Simulation summary

Task: estimate the DFT (PBEsol) result for Zn4P2IBr in I-4, no. 82.
Answer: C33 71.40 GPa, C44 24.61 GPa, Poisson's ratio (Voigt–Reuss–Hill average) 0.319, longitudinal sound velocity v_l (polycrystalline) 3.952 km/s, transverse sound velocity v_t of the polycrystalline aggregate 2.038 km/s and Debye temperature from elastic constants 235.6 K

Task: estimate the MACE-MPA-0 (machine-learned potential) result for Ti4TaC4 in I4/m, no. 87.
Answer: G_VRH 163.7 GPa, E_VRH 403.5 GPa, C11 487.0 GPa, C12 125.6 GPa, C13 132.3 GPa and C33 508.2 GPa